When Nd1 Ni4 Si1 (Cmmm, no. 65) is calculated with r²SCAN, the mean atoms-in-molecules (AIM) charge on Nd is 1.52 e, the mean atoms-in-molecules (AIM) charge on Ni is -0.39 e and the mean atoms-in-molecules (AIM) charge on Si is 0.02 e. When Tl5LaBr8 (I-4) is calculated with r²SCAN+rVV10, the mean atoms-in-molecules (AIM) charge on Tl is 0.69 e, the mean atoms-in-molecules (AIM) charge on La is 2.02 e and the mean atoms-in-molecules (AIM) charge on Br is -0.68 e.